First-principles data

crystal; symmetry; method; result
NiPdPtIn; F-43m; r²SCAN; "unscreened Drude ħω_p 3.91 eV; lowest plasmon energy ħω_pl 17.98 eV; −ε_1/ε_2 at 633 nm 0.05; solar energy absorption of an opaque layer 38 %; visible transmittance T_vis at a film thickness of 10 nm 26 %; interband ε_2 averaged over 800–2500 nm 45"
Nb12PtAl3; Pmmm; r²SCAN; "unscreened Drude ħω_p 2.91 eV; smallest principal Drude plasma energy ħω_p 2.54 eV; lowest plasmon energy ħω_pl 19.59 eV; −ε_1/ε_2 at 633 nm 0.22; solar energy absorption of an opaque layer 34 %; visible transmittance T_vis at a film thickness of 10 nm 16 %"
PdCu2Ga8; C2/m; r²SCAN; "unscreened Drude ħω_p 6.85 eV; smallest principal Drude plasma energy ħω_p 5.97 eV; lowest plasmon energy ħω_pl 14.02 eV; −ε_1/ε_2 at 633 nm 0.96; solar energy absorption of an opaque layer 19 %; visible transmittance T_vis at a film thickness of 10 nm 13 %"
Cr2Te3; P-31c; r²SCAN; "unscreened Drude ħω_p 1.73 eV; smallest principal Drude plasma energy ħω_p 1.56 eV; lowest plasmon energy ħω_pl 17.88 eV; solar energy absorption of an opaque layer 60 %; visible transmittance T_vis at a film thickness of 10 nm 39 %; width of the photon-energy range with hyperbolic dispersion 0.00 eV"